DFT results

formula & system & functional & remark & quadrupole coupling C_Q of ¹⁷O [MHz] \\
\hline
amorphous form of InGaZnO4 & O atom (bonded to 2 In and 1 Ga; 2.82 Å from the defect) at interstitial H (charge -1; as H on metal; nearest metals Ga at 1.6 Å, Zn at 2.9 Å, Ga at 3.2 Å, In at 3.2 Å and Ga at 3.3 Å) & LAK on r²SCAN geometries & such values missed their lab check; a learned potential made the glass; usually not the lowest form at this charge & 3.42 \\